{"compound": "RuCu", "space_group": "P4/mmm", "system": "on the lattice of RuIr", "method": "WC", "remark": "doubtful", "total magnetic moment per atom [μB/atom]": 0.00}
{"compound": "TiRh4Zn2Ge", "space_group": "P4/mmm, No. 123", "method": "r²SCAN+D3(BJ)", "DOS within ~0.2 eV of EF [states/eV per atom]": 0.278}
{"compound": "InAl5As3P3", "space_group": "P3m1, No. 156", "system": "-3% biaxial strain in the (0001) plane", "method": "PBEsol", "lowest optical phonon frequency at Γ (imaginary shown as negative) [cm-1]": 34.28}
{"compound": "ScZn3GaO6", "space_group": "R3m, No. 160", "method": "r²SCAN+D3(BJ)-ATM", "formation energy [eV atom⁻¹]": -2.26}
{"compound": "ScZrRh2", "space_group": "Fm-3m", "method": "AM05", "atomic volume [Å³ per atom]": 16.8}
{"compound": "SiC (carborundum)", "space_group": "P-6m2, No. 187", "system": "+1% uniaxial strain along [11-20]", "method": "LDA", "strain energy Es [meV/atom]": 1.917, "uniaxial normal stress (compression negative) [GPa]": 4.707}
{"compound": "HfTaB2", "space_group": "Amm2", "method": "r²SCAN", "theoretical density [g/cm3]": 13.18, "mean nearest-neighbour distance [Å]": 2.154, "a-axis length [Å]": 3.158, "lattice constant b [Å]": 3.374, "c lattice constant [Å]": 9.015, "average Ta-site bond length (6 nearest neighbors) [Å]": 2.422}
{"compound": "Sc3ZnAl3Si2", "space_group": "P-62m, No. 189", "method": "mTASK", "DOS within ~0.2 eV of EF [states/eV per atom]": 0.425}
{"compound": "Ba2OsBiO6", "space_group": "R-3, No. 148", "system": "+1.5% uniaxial strain along [1-100]", "method": "rev-vdW-DF2+SOC", "remark": "not the ground state", "largest single-site spin moment (m_max) [Bohr magnetons]": 1.714, "highest atom-resolved orbital moment mL in absolute value [Bohr magnetons]": 0.151}
{"compound": "AgCuCdSnSe2S2", "space_group": "P1, No. 1", "method": "r²SCAN", "average distance from S to its 4 nearest neighbors [Å]": 2.455}
{"compound": "ordered GeSe0.75Te0.25", "space_group": "Cmmm, No. 65", "method": "PBEsol", "remark": "without LO-TO splitting", "maximum zone-center phonon frequency (no LO-TO splitting) [cm-1]": 186}
{"compound": "Hf2TiS5Se", "space_group": "Cm, No. 8", "method": "r²SCAN+D3(BJ)", "hole conductivity effective mass (directional harmonic mean) [mₑ]": 0.408}
{"compound": "Mo3Pt", "space_group": "P2/m, No. 10", "method": "LDA", "DOS within ~0.4 eV of EF [states/eV per atom]": 0.861}
{"compound": "ReGaSi", "space_group": "P4/nmm, No. 129", "method": "SOGGA11", "atomic volume [Å³ per atom]": 14.3}
{"compound": "AgBSe2", "space_group": "C2/c", "method": "vdW-DF3-opt1", "formation energy [eV atom⁻¹]": -0.04}
{"compound": "BaRuAs", "space_group": "P4/nmm, No. 129", "system": "+2% biaxial strain in the (001) plane", "method": "WC", "remark": "doubtful: it relaxed to a cell whose proportions differ from the given one's by over 8%", "atomic volume [Å³ per atom]": 25.4}